DFT results

CuAgSiSe3 in No. 4 by PET-OMat-S (machine-learned potential) -> B0 55 GPa
GeSiCSn in P3m1, at 15 GPa by r²SCAN -> ΔV/V0 -10.88 %
HfNbN2 in No. 164 by PBEsol+DMFT -> maximum long-time d-shell magnetic moment in the paramagnetic phase 0.062 μB, instantaneous d-shell moment (maximum over sites) 1.574 μB, quasiparticle mass renormalisation 1.033
Zr4CO3 in P2/m by N12 -> density of states within about 0.2 eV of the Fermi energy 0.335 states/eV per atom